Formula	System	Theory	Remark	Nuclear quadrupole coupling constant C_Q of ¹⁷O [MHz]	EFG asymmetry parameter η
amorphous form of InGaZnO4	O atom (bonded to 1 In and 3 Zn; 3.89 Å from the defect) at interstitial H (charge -1; as a hydroxyl; nearest metals Zn at 2.5 Å, Zn at 2.5 Å, Ga at 2.7 Å, In at 2.9 Å and Ga at 3.0 Å)	r²SCAN	such values missed their lab check; a learned potential made the glass; it may ionize in a larger cell; metals trap two of the electrons, and in HSE06 such forms are almost never as stable as charge +1	-2.29	0.83